- a C dangling bond (backed by three C, a C on a Si site of the top layer) near the interface of SiO2 on the polar faces of 4H-SiC (model 4), 0.9 Å into the 4H-SiC from interface 1, the Si face, (0001), of 4H-SiC against SiO2, total charge 0, reaction: C-H + H′2 → C-H′ + HH′: r2SCAN + transition-state theory with a kT/h prefactor (remark: one path at one site in one model; the same calculation in HSE06 missed its lab check) base-10 logarithm of the zero-point-corrected forward rate in s⁻¹ at 125 °C -38.5, base-10 logarithm of the zero-point-corrected forward rate in s⁻¹ at 400 °C -17.3, log10(k$_{reverse}$ [s⁻¹]) at 125 °C, incl. ZPE -38.5, log10(k$_{reverse}$ [s⁻¹]) at 400 °C, incl. ZPE -17.3